Simulation summary

Se2S [C2, no. 5] by BLYP+D3 (remark: doubtful) => hole mass (harmonic mean over directions) 0.400 m_e
La3Cu [P4/mmm, no. 123] by DFT (r2SCAN) => formation energy -0.05 eV per atom
Tl2NiCl5 [I4mm, no. 107] by DFT (r2SCAN) => density 4.751 g/cm³, mean distance to the nearest neighbour 2.496 Å, lattice constant a 6.993 Å, lattice constant c 9.216 Å, mean distance from the Tl site to its 10 nearest neighbours 3.414 Å
Ba2PbWO6 [C2/m, no. 12] by optB88-vdW => bulk modulus 108 GPa